DFT results

Calculations on an O atom (bonded to 2 Ga and 1 Zn; 3.10 Å from the defect) at interstitial H (charge -1; as a hydroxyl; nearest metals Zn at 2.4 Å, Zn at 2.4 Å, Ga at 2.6 Å, In at 2.9 Å and In at 3.5 Å) in low-density non-crystalline InGaZnO$_{4}$ (mass density 5.24 g/cm³) with LAK on r²SCAN geometries (remark: such values missed their lab check; a learned potential made the glass; it may ionize in a larger cell; metals trap two of the electrons, and in HSE06 such forms are almost never as stable as charge +1) yield a ¹⁷O quadrupolar coupling constant C_Q of 5.30 MHz.